First-principles data

Q: What does WC give for GaAlIn2Sc2N6 [Pmm2, #25] (1 + 1 superlattice) (remark: doubtful: it includes the strain energy of another functional's geometry)?
A: The E_f is -1.0 eV/atom.

Q: What does RPBE give for FeNiSeTe [P-6m2] (4 + 4 superlattice)?
A: The near-Fermi-level density of states (DOS, window half-width ≈ 0.4 eV) is 0.929 states/eV per atom, the spin polarization around the Fermi energy is -30.50 % and the maximum local spin moment is 2.446 Bohr magnetons.